compound & symmetry & case & theory & remark & result \\
\hline
m-hafnium(IV) oxide & - & Ta substituting for Hf (Ta$_{Hf}$), charge +1, no free-carrier scattering, 1e20 defects/cm³, 300 K, relaxation-time approximation & r2SCAN + T-matrix and Boltzmann transport & this method missed its lab check on dopants that give free carriers; the defect's scattering is probably a little low; the change in the bonds probably reaches beyond the atoms calculated; the host's anharmonic force constants fit less well than usual & frequency below which phonons contribute 50% of κ$_{L}$ 2.3 THz; MFP at the 50% point of the phonon thermal conductivity accumulation function 41 nm \\
amorphous Al2O3 with 7.2 OH per nm² & - & reaction O-H* + Ru(EtCp)2 → O-Ru(EtCp)* + EtCpH (Ru(EtCp)2 = bis(ethylcyclopentadienyl)ruthenium) at a full inhibitor layer of butylphosphonic acid (bound by BuPO3H2 + OH* → PC4H10O3* + H2O; 5.4 per nm²), 1.11 nm² cell & rev-vdW-DF2//r2SCAN+rVV10 & not checked against measurements; from a constrained structure, not a true saddle; one patch of a glass that a learned potential made; the reference layer relaxed to a lower form; the slab has a lower form & transition-state level, with the zero of energy at the separated reactants 12.08 eV; barrier height measured from the adsorbed state 12.75 eV; shift of the transition-state energy by the inhibitor, inhibited less uninhibited surface, each at its best site 11.14 eV \\
Ga diffusion within the Σ5 symmetric tilt grain boundary with (310) boundary plane and [001] tilt axis in fcc Au & - & - & RPBE & the same calculation in r2SCAN missed its lab check & energy of Ga in the substitutional position above its ground-state configuration there 0.00 eV; energy of substitutional Ga paired with an Au-site vacancy, relative to the lowest-energy Ga state there 0.21 eV; Ga interstitial(cy) energy relative to the Ga ground-state configuration there 0.22 eV \\
indium gallium oxide (amorphous, 1 In per 5 Ga) & - & O atom (bonded to 3 Ga; 3.43 Å from the defect) at an O vacancy holding two H (charge 0; as two H on metals; the missing O was bonded to 1 In and 3 Ga; nearest metals Ga at 2.1 Å, Ga at 2.1 Å, In at 2.3 Å, Ga at 2.8 Å and In at 3.5 Å) & DFT (r2SCAN) & not checked against measurements; a learned potential made the glass; with the core hole its sign may differ & initial-state O 1s binding energy relative to the average for oxygen in the defect-free film -0.73 eV; defect-induced initial-state shift in the O 1s binding energy of the same atom -0.04 eV \\
(101) face of α-cristobalite (SiO$_{2}$) bearing 4.9 single silanol groups per square nanometre & - & ordered monolayer of the aminosilane C11H19NSi (O-H* + R-SiMe2(NMe2) → O-SiMe2R* + HNMe2, R = benzyl), 2.45 molecules per nm², 2 per cell & rev-vdW-DF2 & this kind of calculation missed its lab check & monolayer thickness d between the uppermost atoms of the uncoated substrate and of the molecules, neglecting H 5.8 angstrom \\
Pt(MeCp)Me3 adsorbed on amorphous InGaZnO4 with 6.9 OH per nm² & - & coverage 0.86 per nm², intact & ωB97M-V//r2SCAN+rVV10 & not checked against measurements; one small patch, and a learned potential made the glass; the surface is metastable, as it has a lower form & E$_{slab}$+ads − E$_{slab}$ − E$_{ads}$,free -0.95 eV \\
ordered In$_{0.75}$Al$_{0.25}$As & P$\bar{4}$3m & Si in an interstitial position (Si$_{i}$), an ordered alloy & r2SCAN+rVV10 & - & net atomic charge of Si from Bader analysis, defect charge state +2 0.48 e; net atomic charge of Si from Bader analysis, defect charge state 0 0.33 e \\
splitting of cyclo[C(CH$_{2}$CH$_{3}$)(O)CHCHCHCH] into an ethylcyclopentadienyl ligand and atomic oxygen (all adsorbed) on the (0001) face of ruthenium & - & - & RPBE//rev-vdW-DF2 & not checked against measurements & Δ$_{r}$E for separately adsorbed species -1.22 eV \\
initially bare (110) surface of rutile SnO$_{2}$ after exchanging 2.3 oxygen atoms per square nanometer for 2 chlorine atoms apiece & - & reaction O(surface) + Cl2(g) → 2 Cl(surface) + 1/2 O2(g), 1.29 nm² cell & rev-vdW-DF2//r2SCAN+rVV10 & not checked against measurements; sensitive to the slab's thickness & mean energy of reaction for building up this coverage from zero -1.26 eV \\
the MnP-type NiSi(010) / 7 O atoms per nm² / MnP-type NiSi(010) junction & - & listed from the bottom up, close-packed rows parallel & LAK + Landauer transport & the same calculation in r2SCAN missed its lab check on sharp joins of pure metals; an idealized interface & specific resistance 3.05 fΩ m²; mean probability of electron backscattering at the interface 62.9 %; area-normalized Landauer conductance 0.2059 ×10¹⁵ S/m² \\
H interstitial near the m-ZrO$_{2}$(001)/a-SiO$_{2}$ interface & - & 6.3 Å into the amorphous SiO2 from interface 1, bonded to 1 O at charge +1, bonded to 1 Si at charge -1 & TASK & one site in one model; its depth differs with its charge; the same calculation in HSE06 missed its lab check & effective correlation energy U for defect charge q = 0 -1.49 eV \\
free-standing h-BN monolayer with one six-membered ring removed, plus one Ru adatom & - & where it lands, in a periodic sheet of 66 atoms & r2SCAN+rVV10 & - & HOMO energy relative to the vacuum level on the atom's side -4.98 eV; lowest unoccupied eigenvalue aligned to the electrostatic vacuum potential on the atom's side -3.80 eV \\
Ge (germanium) & - & substitutional Cu impurity (Cu$_{Ge}$), charge -3, no free-carrier scattering, 1e20 defects/cm³, 300 K, relaxation-time approximation & HSE06 (partly with r2SCAN force constants) + T-matrix and Boltzmann transport & the same calculation in r2SCAN missed its lab check on dopants that give free carriers; from a small supercell, whose images affect the defect strongly & frequency below which phonons contribute 50% of κ$_{L}$ 1.1 THz; MFP at the 50% point of the phonon thermal conductivity accumulation function 610 nm \\
amorphous InGaZnO_x (In/Ga/Zn molar ratio 1/4/1) & - & Ga atom (with a share of the trapped electrons; neighbours O at 1.91, 1.99, 2.05 and 2.06 Å; nearest metal Ga at 2.51 Å; 1.42 Å from the defect) at an O vacancy (charge 0; the missing O was bonded to 3 Ga; nearest metals Ga at 1.4 Å, Ga at 1.6 Å, Ga at 2.1 Å, Ga at 2.8 Å and Ga at 3.4 Å) & HSE06 on r2SCAN geometries & such values missed their lab check; a learned potential made the glass & ⁷¹Ga QCC (C_Q) -12.4 MHz; asymmetry η$_{Q}$ of the quadrupole coupling tensor 0.61 \\
dissociation step *BH$_{2}$OH → *BH$_{2}$ + *OH on the (111) facet of Mo & - & - & harmonic transition-state theory on rev-vdW-DF2 & this method missed its lab check on barriers & log10(k$_{f}$/s⁻¹) at 200 °C 9.9; log10(k$_{f}$/s⁻¹) at 300 °C 10.5; log10(k$_{f}$/s⁻¹) at 400 °C 10.9; log10 k$_{b}$ (s⁻¹ per site, unit coverages) at 300 °C 5.9; log10 of the reactive sticking coefficient at 300 °C 0.0 \\
Si (elemental silicon) & - & vacancy–Zn defect pair (Vac$_{Si}$–Zn$_{Si}$), net spin 0 μB at charge 0 and 1 μB at charge -1 & DD-r2SCAN & it has rearranged away from the named sites; from an extrapolated curve; such barriers missed their lab check, and real ones can be far lower & classical electron capture barrier at charge 0 from the configuration coordinate diagram 1.35 eV \\
electron-impact ion-pair formation from gas-phase AsO$_{2}$I giving AsOI⁺ and O⁻ & - & - & CCSD(T)//ωB97X-D3(BJ) & not checked against measurements & thermochemical threshold at 0 K 11.18 eV \\
ordered Hf$_{0.5}$Zr$_{0.5}$O$_{2}$ & Pc & C substituting for O (C$_{O}$), polar orthorhombic phase, Hf and Zr in alternate (001) planes, charge +3, spin 1/2, on the O site with 2 Hf and 2 Zr at a mean 2.19 Å, about C1 symmetry, nucleus: Hf with 6 O at 2.03 to 2.29 Å and 1 C at 2.26 Å, 2.26 Å from the atom with the most spin & r2SCAN on HSE06 geometries & - & atomic spin population (Voronoi partitioning) 0.073 electrons \\
initially bare Cu(100), after adsorbing 7.9 N per nm² & - & reaction NH3(g) → N(surface) + 3/2 H2(g), 1.01 nm² cell & rev-vdW-DF2//r2SCAN+rVV10 & r2SCAN+rVV10 missed its lab check & mean energy of reaction for building up this coverage from zero 1.20 eV \\
added oxygen atom in amorphous TaC & - & in one cell, at the most stable site, with nearby atoms Ta 2.02, Ta 2.09, Ta 2.10, Ta 2.10 Å away, without zero-point energy & PBEsol on rescaled r2SCAN geometries & not checked against measurements; the glass itself settled at a site, which makes this unsure; a most stable site has a host atom moved to another place, and a lower one may have been missed; a learned potential made the glass & solution energy E$_{s}$ per dissolved atom at the energetically preferred site, from O$_{2}$ gas (spin S = 1) -3.44 eV \\
gas-phase reaction Ga(acac)3 + NH3 → Ga(NH2)(acac)2 + Hacac & - & acac: acetylacetonato & ωB97M(2)//PBE0-D3(BJ) & not checked against measurements & ΔH(298 K) of reaction 90.8 kJ mol⁻¹ \\
Ir3 Si5 Y2 & Ibam & r2SCAN structure, axes c < a < b & DFT (r2SCAN) & - & areal ballistic conductance for transport normal to the (001) plane 0.294 ×10¹⁵ S/m²; areal ballistic conductance for transport normal to the (100) plane 0.217 ×10¹⁵ S/m²; areal ballistic conductance for transport normal to the (010) plane 0.236 ×10¹⁵ S/m²; areal ballistic conductance for transport normal to the (110) plane 0.236 ×10¹⁵ S/m²; areal ballistic conductance for transport normal to the (101) plane 0.280 ×10¹⁵ S/m²; areal ballistic conductance for transport normal to the (011) plane 0.283 ×10¹⁵ S/m² \\
decomposition of chemisorbed or physisorbed CH$_{3}$NH to surface-bound CH$_{3}$N and H on Al/Rh-terminated RhAl(110) & - & - & rev-vdW-DF2 & this method missed its lab check & activation energy from the adsorbed reactant 0.84 eV \\
isolated Ru atom on unsupported graphene with a carbon divacancy & - & - & r2SCAN+rVV10 & not checked against measurements; leaving the opening costs more & penetration barrier through the sheet from the landing site 1.41 eV \\
monoclinic zirconium(IV) oxide & P2$_{1}$/c & F in an interstitial position (F$_{i}$), net spin 2 μB at charge +1 and 1 μB at charge 0, in a metastable form at charge +1 & DD-r2SCAN & the same atoms are lower as another defect & ΔQ (+1/0) 2.54 amu^½ Å; largest shift in atomic position between the relaxed +1 and 0 charge states 0.15 angstrom \\
bare TiN(100) slab & - & reaction [C2H5O]* + MoCl5 → Cl* + [C2H5O]MoCl4 at a full inhibitor layer of ethanol (bound by EtOH → C2H5O* + ½ H2; 6.7 per nm²), 1.78 nm² cell & optB88-vdW//r2SCAN+rVV10 & not checked against measurements; from a constrained structure, not a true saddle; the adsorbed precursor is ionized, so this holds only at about one per cell & barrier height measured from the adsorbed state 2.10 eV \\
aqueous-phase reaction of F⁻ with the zirconium silicate model cluster Si(OH)$_{3}$–OZr(OH)$_{3}$ that breaks the Si–O bond & - & 3 further explicit waters, etchant at 1 mol/L, an alternative to the lowest path found, associative path & LC-ωPBE-D3(BJ)/SMD//B3LYP-D4 & this method missed its lab check; the metal has fewer neighbors than in many solids, so may react far more easily than its film; the metal may hold too few waters; forms with a further bridge, which can be much lower, were left out & ΔG‡(25 °C, largest rise from reactants or any earlier minimum) 67.3 kJ mol⁻¹ \\
free pair of neutral oxygen and yttrium atoms & - & lowest electronic state found, classical scattering by the repulsive part of the potential, by centre-of-mass energy & scalar-relativistic ωB97M-V & not checked against measurements & momentum-transport cross section for collisions at 100 eV 2.58 Å²; momentum-transport cross section for collisions at 300 eV 1.60 Å²; momentum-transport cross section for collisions at 1000 eV 0.780 Å²; momentum-transport cross section for collisions at 3000 eV 0.347 Å² \\
gas-phase reaction Hf(CH3O)(MeCp)2(CH3) + cyclo[NHSiH2NHSiH2] → Hf(cyclo[NSiH2NHSiH2])(CH3O)(MeCp)2 + CH4 & - & second reactant: a molecular model of a silazane ring of two Si; surface modeled: silicon nitride & ωB97X-D3(BJ) & a structure keeps a stray imaginary mode & ΔS‡(298 K, 1 bar) relative to separated reactants on the singlet surface -205.4 J/(mol K); ΔE$_{ZPE}$ (singlet TS minus separated reactants) -1.9 kJ mol⁻¹ \\
aqueous cleavage of the Ti-N bond of Ti(OH)3-NHTi(OH)3 (a cluster model of the oxidised surface of a nitride of Ti) by NH2OH (by its O) & - & 3 further explicit waters, etchant at 1 mol/L, a path on which the metal first binds the new group & r2SCAN-D4/SMD//B3LYP-D4 & this method missed its lab check; rough, as its top isn't a saddle; the metal has fewer neighbors than in many solids, so may react far more easily than its film; the metal may hold too few waters; ωB97M-V's barriers on metals are below measured ones; forms with a further bridge, which can be much lower, were left out & ΔG‡(25 °C, largest rise from reactants or any earlier minimum) 31.7 kJ mol⁻¹; log10(k$_{Eyring}$/s⁻¹) per bond at 25 °C with 1 mol/L etchant 7.2 \\
gaseous Ru(C2H4)(CO) & - & name: carbonyl(ethylene)ruthenium & ωB97X-D3(BJ) & a ground state's spin is unsure & Ru Hirshfeld charge 0.34 e; Hirshfeld charge of the ethene ligand -0.18 e; Hirshfeld (stockholder) charge of bound CO -0.16 e \\
gaseous GaHCl & - & name: chlorohydridogallium & ωB97M-V//ωB97X-D3(BJ) & - & ΔE for cation relaxation from the neutral equilibrium structure -1.19 eV; negative-ion energy change on relaxing from the neutral's geometry -0.52 eV \\